DFT results

Zr2Sn2S7Se (space group P3m1) by PBE+D3(BJ) => elastic stiffness c13 11.98 GPa, elastic stiffness c33 38.37 GPa, elastic stiffness c44 9.18 GPa, Poisson's ratio (Hill) 0.248
NbSiC2 (space group R3m), (11-20) surface, 4.8 Å film by DFT (PBEsol) => vacuum work function 4.33 eV
BN (space group P-6m2), sheet, 3 layers by DFT-LDA => IP 6.04 eV
trigonal FePtNi(11-20) surface (space group P3m1), film 4.0 angstroms in thickness by DFT (PBE) => vacuum work function 4.70 eV
rhombohedral InAlPAs(11-20) surface (space group R3m), film 6.1 angstroms in thickness by PET-MAD-S 1.6 (machine-learned potential) => surface energy 0.77 J/m²
rhombohedral Al2CS(11-20) surface (space group R3m), film 8.5 angstroms in thickness by DFT (PBEsol) => D(E) averaged from about 0.2 eV below to about 0.2 eV above EF 0.259 states/eV per atom
W3MoSe8 (space group Pmm2), neutral Se vacancy (site 4 of 4), 24-atom cell, from the pure elements by r2SCAN+rVV10 (remark: doubtful: it includes the strain energy of another functional's geometry) => ΔEf 3.23 eV
CsCl-type BeCo(110) surface, film 9.2 angstroms in thickness by DFT (PBE) => surface energy 2.73 J/m²
Fe (space group Im-3m), (110) surface, 13.6 Å film by DFT (PBEsol) (remark: doubtful: it includes the strain energy of another functional's geometry) => surface energy 3.21 J/m²; vs measured: Fe (Im-3m): mean surface energy = 2 J/m² (rounded value)
h-ScN(11-20) surface, film 5.5 angstroms in thickness by HSE03 => CBM depth below vacuum 1.90 eV
HfZrSnSe6 (space group P3m1), Br substituting for Se (site 1 of 6), 1 in 24 by SevenNet-l3i5+D3(BJ) (machine-learned potential) => energy of substitution -0.85 eV
orthorhombic In3NAs2(100) surface (space group Imm2), film 8.0 angstroms in thickness by DFT (PBEsol) => IP 5.09 eV
rock-salt ZnO (space group Fm-3m), neutral vacancy on the zinc sublattice (VZn), supercell of 32 atoms by WC => net spin magnetisation per cell 1.997 Bohr magnetons, maximum atom-resolved spin moment 0.146 Bohr magnetons
trigonal Zr2TiN3 (space group P-3m1), substitutional molybdenum on the titanium site (MoTi), 1 out of 4 by PW91 => D(E) averaged from about 0.4 eV below to about 0.4 eV above EF 0.351 states/eV per atom
tetragonal LaNbO4(001) surface (space group I4_1/a), film 14.7 angstroms in thickness by DFT (PBEsol) => CBM depth below vacuum 2.95 eV
zinc-blende AlAs (space group F-43m), (110) surface, 4.0 Å film by r2SCAN meta-GGA => IP 5.95 eV; vs measured: AlAs (F-43m): ionisation energy = 6 eV
hexagonal HfWN2 (space group P-6m2), neutral boron interstitial (B_i), vs. pure elements, 32 atoms/cell by DFT (PBE) => ΔEf 1.08 eV
α-quartz GeO2(0001) surface, film 9.6 angstroms in thickness by RPBE => calculated minimum vertical band gap 3.369 eV; vs measured: bulk GeO2 (hexagonal, quartz type, P3121): band gap = 6.6 eV
orthorhombic Ti3VSi2Ge2 (space group Pmmm), substitutional aluminum on the germanium site (Al_Ge), 25% Al-doped, at a (001) biaxial strain of -1.6% (ordered structure's axes) by r2SCAN meta-GGA => D(E) averaged from about 0.4 eV below to about 0.4 eV above EF 0.612 states/eV per atom
CaCuP (space group P63/mmc) by WC (remark: doubtful: the average over energy may be far from the value at the Fermi level itself, and can even change the other way) => D(E) averaged from about 0.4 eV below to about 0.4 eV above EF 0.194 states/eV per atom
rhombohedral MgPbCSe (space group R3m) by DFT (PBEsol) => cell parameter a 3.915 Å, cell length c 20.49 Å
hexagonal ordered Ge1.5Si1.5N4 (space group P-6), neutral oxygen interstitial (O_i), vs. pure elements, 28 atoms/cell by r2SCAN meta-GGA (remark: doubtful: it includes the strain energy of another functional's geometry) => ΔEf 1.35 eV
monoclinic ZnCd7S4Se3Te (space group Pm) by DFT (PBE) => formation energy -0.62 eV per atom
tetragonal In5AlP6 (space group P-4m2), substitutional oxygen on the phosphorus site (OP) (site 2 of 3), 1 out of 12 by PBE+D3(BJ) => calculated ε(lowest unoccupied) − ε(highest occupied) 0.000 eV
orthorhombic ordered GeTe0.5Se0.5 (space group Pmc2_1), free-standing 2D crystal, layer number N = 1 by rev-vdW-DF2 => formation energy -0.02 eV per atom
orthorhombic ordered Hf0.25Ti0.75Si2 (space group C222) by r2SCAN+SOC => D(E) averaged from about 0.4 eV below to about 0.4 eV above EF 0.339 states/eV per atom
hexagonal Zr12MnNiTe4 (space group P-62m) by PET-OMat-S (machine-learned potential) => GH 44.60 GPa, Young's modulus (Voigt–Reuss–Hill average) 117.2 GPa, elastic stiffness c11 166.0 GPa, elastic stiffness c12 76.27 GPa, elastic stiffness c13 84.56 GPa, elastic stiffness c33 130.2 GPa
orthorhombic SrSnS3 (space group Pnma), substitutional lead on the tin site (PbSn), 1 out of 8 by DFT (PBEsol) => calculated maximum gap around the Fermi energy 0.235 eV, calculated ε(lowest unoccupied) − ε(highest occupied) 0.235 eV
pyrite-type PtSb2, substitutional gallium on the antimony site (GaSb), 1 out of 32 by r2SCAN+D3(BJ)-ATM (remark: doubtful: it includes the strain energy of another functional's geometry) => energy of substitution 0.80 eV
Cs4Br3Cl (space group Im-3m) by DFT (PBEsol) => longitudinal acoustic velocity (polycrystalline average) 2.550 km/s, polycrystalline shear wave velocity 1.470 km/s, θD from elastic constants 145.6 K
monoclinic Ge3Si11 (space group Cm), neutral vacancy on the silicon sublattice (VSi) (site 10 of 11), 56-atom supercell, Ge-rich conditions by DFT (PBEsol) => ΔEf 3.39 eV
monoclinic NbSnS4 (space group P2/m) by PBE+D3(BJ) => formation energy -0.77 eV per atom